DFT results

compound; space group; method; remark; relative energy vs. the Ia-3 polymorph [meV/atom]
B-type La2O3; C2/m; DFT-PBE; -; 29.67
In2O3; P-3m1, No. 164; r2SCAN+D4; -; 164.3
Gd2O3; P-4m2, No. 115; DFT-r2SCAN; doubtful: it includes the strain energy of another functional's geometry; 234.4
Mn2O3; Cmcm, No. 63; PET-OMat-S (machine-learned potential); -; 222.1